Pt at the coincidence interface of Cu(111) with Ta-terminated WC-type TaN(0001), substituting on the most compressed Cu site, one solute atom per 0.66 nm², matched at 4:3 surface cells, rotated by 30°, TaN strained by -0.6% and -0.6% / r2SCAN (remark: not checked against measurements; an idealized interface, with no sites tried inside the TaN) / E_seg relative to a substitutional site in bulk Cu (negative if bound) 0.00 eV
F at the Cu(111)/TiN(111) coincidence interface with Ti-terminated TiN, substituting on the most compressed Cu site, one solute atom per 0.66 nm², matched at 4:3 surface cells, rotated by 30°, TiN strained by -2.4% and -2.4% / r2SCAN (remark: not checked against measurements; an idealized interface, with no sites tried inside the TiN) / E_seg relative to a substitutional site in bulk Cu (negative if bound) 0.00 eV
fcc Cu Σ7 (321)[1̄11] symmetrical tilt boundary containing In, substituting for Cu 1.8 Å from the boundary plane, one solute atom per 0.96 nm² / r2SCAN (remark: this method missed its lab check) / E_seg relative to a substitutional site in bulk Cu (negative if bound) -0.45 eV